Crystal & Symmetry & Case & Functional & Remark & Result \\
\hline
CrSi & P213 & neutral H interstitial, 32-atom cell & PBEsol & doubtful & net spin moment of the cell 0.003 μB; spin polarisation near the Fermi level 2.78 % \\
NiBr2 & - & S substituting for Br in a sheet, 1 in 24 & HSE06 & - & net spin moment of the cell 23 μB \\